Calculated properties

crystal; symmetry; method; lattice thermal conductivity along the a axis at room temperature from the Boltzmann transport equation with r2SCAN [W m-1 K-1]; component of the lattice thermal conductivity tensor along b at room temperature (DFT-r2SCAN, BTE) [W m-1 K-1]; κ_L,c(300 K) from DFT (r2SCAN) + phonon BTE [W m-1 K-1]; MFP below which phonons contribute 50% of κ_lat at room temperature (r²SCAN, BTE) [nm]; r2SCAN-BTE orientationally averaged lattice thermal conductivity at room temperature in the isotopically pure limit [W m-1 K-1]; r2SCAN BTE 4ph share of heat-carrying phonon scattering at room temperature [%]
Sr2MgUO6; P21/c; DFT-r2SCAN; 3.36; 3.20; 3.44; 24.9; 3.40; 6.9
zircon-type YAsO4; -; DFT-r2SCAN; 11.07; 11.07; 17.95; 35.8; 13.38; 5.8